First-principles data

| Formula | Space group | Theory | Result |
|---|---|---|---|
| VCdI$_4$ | C2/m | MACE-MPA-0+D3(BJ) (machine-learned potential) | average volume per atom 33.9 A^3/atom |
| ZrPbO$_4$ | I4$_1$/a | DFT-PBEsol | Θ$_D$ (elastic) 316.6 K |